| Crystal | Symmetry | Case | Functional | Formation enthalpy [eV] |
|---|---|---|---|---|
| Zr2Ta3Ge4 | P21/c | neutral Ta vacancy, Ta-rich | DFT (r2SCAN) | 0.92 |
| NaNbO3 | Pna21, orthorhombic | neutral V_O center, in the oxygen-rich limit | DFT (r2SCAN) | 5.31 |
| cuprite (Cu2O) | - | neutral V_O center, in the oxygen-rich limit | hybrid DFT (HSE06) | 2.66 |
| Cu2In2TeS3 | C2, monoclinic | neutral V_In center, in the indium-rich limit | DFT (r2SCAN) | 2.67 |
| Ag2GeO3 | P212121, orthorhombic | neutral V_O center, in the oxygen-rich limit | hybrid DFT (HSE06) | 2.05 |
| double perovskite Ca2FeSbO6 | - | neutral V_O center, in the oxygen-rich limit | r²SCAN+U | 4.32 |
| Na3AsSe3 | P213, cubic | neutral V_As center, in the arsenic-rich limit | r²SCAN+rVV10 | 2.08 |
| Cu2GeSeS2 | Imm2, orthorhombic | neutral V_Cu center, in the copper-rich limit | DFT (r2SCAN) | 0.46 |
| Zn4V2O9 | P21, monoclinic | neutral v_V center, in the vanadium-rich limit | r²SCAN+U | 10.78 |
| Chevrel-phase YMo6Se8 | - | neutral V_Se center, in the selenium-rich limit | DFT (r2SCAN) | 3.01 |
| CsGeTaS5 | P-1, triclinic | neutral V_S center, in the sulfur-rich limit | DFT (r2SCAN) | 1.13 |
| ScFe3Co8Ga4 | R-3m, rhombohedral | neutral V_Co center, in the cobalt-rich limit | DFT (r2SCAN) | 0.32 |